- interface of Al$_{0.6875}$Ga$_{0.3125}$P with In$_{0.0625}$Al$_{0.9375}$P, (001) orientation, at the in-plane lattice constant of Al$_{0.125}$Ga$_{0.875}$P: HSE06 + SOC band offset CBM(second layer) − CBM(first layer) -0.160 eV, band offset VBM(first layer) − VBM(second layer) 0.107 eV, computed band gap E$_g$ of the first layer 2.21 eV, computed band gap E$_g$ of the second layer 2.16 eV
- interface of GaSb with In$_{0.25}$Al$_{0.0625}$Ga$_{0.6875}$As$_{0.375}$Sb$_{0.625}$, (001) orientation, at the in-plane lattice constant of GaSb: HSE06 + SOC band offset CBM(second layer) − CBM(first layer) -0.375 eV, band offset VBM(first layer) − VBM(second layer) 0.135 eV, computed band gap E$_g$ of the first layer 0.589 eV, computed band gap E$_g$ of the second layer 0.349 eV
- In0.1875Ga0.8125Sb/In0.4375Ga0.5625Sb on In0.25Al0.75Sb(001): HSE06 + SOC band offset CBM(second layer) − CBM(first layer) 0.0141 eV, band offset VBM(first layer) − VBM(second layer) 0.0104 eV, computed band gap E$_g$ of the first layer 0.232 eV, computed band gap E$_g$ of the second layer 0.256 eV
- interface of AlP with AlAs$_{0.625}$P$_{0.375}$, (110) orientation, at the in-plane lattice constant of AlP: HSE06 + SOC band offset CBM(second layer) − CBM(first layer) 0.00238 eV, band offset VBM(first layer) − VBM(second layer) -0.539 eV, computed band gap E$_g$ of the first layer 2.25 eV, computed band gap E$_g$ of the second layer 1.71 eV
- interface of In$_{0.75}$Al$_{0.1875}$Ga$_{0.0625}$P with Zn$_{0.3125}$Cd$_{0.6875}$S, (110) orientation, at the in-plane lattice constant of GaAs: HSE06 + SOC (remark: this method failed a lab check: barrier for electrons) band offset CBM(second layer) − CBM(first layer) -0.513 eV
- interface of Al$_{0.75}$Ga$_{0.25}$As$_{0.4375}$P$_{0.5625}$ with AlAs$_{0.9375}$P$_{0.0625}$, (001) orientation, at the in-plane lattice constant of GaAs: HSE06 + SOC band offset CBM(second layer) − CBM(first layer) 0.113 eV, band offset VBM(first layer) − VBM(second layer) -0.00679 eV, computed band gap E$_g$ of the first layer 1.88 eV, computed band gap E$_g$ of the second layer 1.99 eV
- In0.625Ga0.375As/In0.3125Al0.6875As on In0.625Al0.375As(001): HSE06 + SOC band offset CBM(second layer) − CBM(first layer) 0.853 eV, band offset VBM(first layer) − VBM(second layer) 0.250 eV, computed band gap E$_g$ of the first layer 0.514 eV, computed band gap E$_g$ of the second layer 1.62 eV
- interface of In$_{0.5}$Ga$_{0.5}$Sb with In$_{0.0625}$Al$_{0.9375}$Sb, (001) orientation, at the in-plane lattice constant of GaSb: HSE06 + SOC band offset CBM(second layer) − CBM(first layer) 0.542 eV, band offset VBM(first layer) − VBM(second layer) 0.533 eV, computed band gap E$_g$ of the first layer 0.328 eV, computed band gap E$_g$ of the second layer 1.40 eV
- CdSe0.375Te0.625/CdTe on CdTe(001): HSE06 + SOC band offset CBM(second layer) − CBM(first layer) 0.315 eV, band offset VBM(first layer) − VBM(second layer) -0.109 eV, computed band gap E$_g$ of the first layer 1.06 eV, computed band gap E$_g$ of the second layer 1.27 eV
- interface of Ge with Si$_{0.78125}$Ge$_{0.21875}$, (110) orientation, at the in-plane lattice constant of Ge: HSE06 + SOC band offset CBM(second layer) − CBM(first layer) -0.327 eV, band offset VBM(first layer) − VBM(second layer) 0.448 eV, computed band gap E$_g$ of the first layer 0.716 eV, computed band gap E$_g$ of the second layer 0.837 eV
- AlN/GaN on Al0.625Ga0.375N(0001): HSE06 + SOC band offset CBM(second layer) − CBM(first layer) -1.39 eV, computed band gap E$_g$ of the first layer 5.43 eV, computed band gap E$_g$ of the second layer 3.29 eV; vs lab value: the interface of AlN with GaN: conduction band offset = 1.45 eV (in size, (0001) face, AlN on GaN(0001), photoemission)
- interface of Al$_{0.375}$Ga$_{0.625}$N with In$_{0.125}$Al$_{0.875}$N, (0001) orientation, at the in-plane lattice constant of In$_{0.125}$Al$_{0.875}$N: HSE06 + SOC band offset CBM(second layer) − CBM(first layer) 0.193 eV, computed band gap E$_g$ of the first layer 4.01 eV, computed band gap E$_g$ of the second layer 4.40 eV